{"compound": "ordered Hf0.5Ti0.5VO4", "space_group": "P1, no. 1", "method": "r²SCAN", "remark": "doubtful: it includes the strain energy of another functional's geometry", "energy of mixing from TiVO4 and HfVO4 in the Pc structure [meV/atom]": -5.482}